Calculated properties

Formula	Symmetry	Case	Method	Remark	k_stretch(O–In) for the 3 nearest In atoms [eV/Å²]	k_stretch(O–In) for the 4th nearest In [eV/Å²]
cubic InAs	No. 216	O_As defect, charge state +1	r²SCAN	the host's gap nearly or wholly closes in this functional; rough, as an atom is too loosely held to be harmonic	4.1	-0.9